compound & symmetry & case & method & remark & result \\
\hline
KLiNb2O6 & R3 & - & r²SCAN+D3(BJ)-ATM & - & formation energy -2.8 eV per atom \\
CuAgIn5Sn & P4mm & 1 + 1 superlattice & BLYP & - & calculated energy gap 0.0 eV \\
AgAu & P4/nmm & 2 + 2 superlattice & MACE-MPA-0 (machine-learned potential) & - & volume 18 Å3/atom \\
B2TaNbO8 & I-4m2 & 1 + 1 superlattice & GGA-PBEsol & - & harmonic mean of the directional hole effective masses 1.827 m_e \\
Co2AgPd & P-6m2 & 2 + 2 superlattice & GGA-PBE & - & calculated energy gap 0.0 eV \\
In6P5As & Cm & - & MACE-MPA-0+D3(BJ) (machine-learned potential) & - & formation energy -0.2 eV per atom \\
BiSbTe3 & - & two-dimensional crystal, two layers, turned 180°, Te over a deeper Te & HSE06@PBE & - & calculated E_g^dir 0.815 eV \\
Al2B2N2AsP & P-6m2 & 2 + 2 superlattice & PBE+D3(BJ) & - & density 3.000 g/cc; nearest-neighbor distance averaged over all atoms 1.855 angstrom; a 3.205 angstrom; c 26.07 angstrom; mean bond length at the As site for 3-fold coordination 1.869 angstrom; mean bond length at the P site for 3-fold coordination 1.850 angstrom \\
ordered Rb0.25Na0.25Li0.5Se & P-6m2 & 3 + 3 superlattice & PET-OMAD-S+D3(BJ) (machine-learned potential) & - & volume 23 Å3/atom \\
MoTe2 & - & two-dimensional crystal, two layers, turned 180°, Te over Mo & LDA (VWN) & - & calculated energy gap 1.0 eV \\
Cd2MnNiS4 & P3m1 & 2 + 2 superlattice & GGA-PBE & - & density 4.323 g/cc; nearest-neighbor distance averaged over all atoms 2.388 angstrom; a 3.980 angstrom; c 26.14 angstrom; mean bond length at the Ni site for 4-fold coordination 2.321 angstrom; mean bond length at the Mn site for 4-fold coordination 2.421 angstrom \\
ordered In0.5Ga0.5Se0.5S0.5 & Pm & 1 + 1 superlattice & GGA-PBEsol & - & density 5.494 g/cc; nearest-neighbor distance averaged over all atoms 2.484 angstrom; a 4.406 angstrom; lattice parameter b 3.887 angstrom; c 10.43 angstrom; β (conventional cell) 91.01 deg \\
SnSi2Ge3 & Imm2 & - & GGA-PBEsol & - & volume 24 Å3/atom \\
TiSnSe4 & P222_1 & 2 + 2 superlattice & LAK & - & harmonic mean of the directional hole effective masses 1.181 m_e \\
Mg3Zn3S4Se2 & R3 & 1 + 1 superlattice & GGA-PBE & - & CBM effective mass 0.17 m_e \\
Zn2PBr & - & sheet & revPBE+D3(BJ) & doubtful: it includes the strain energy of another functional's geometry & formation energy -0.3 eV per atom \\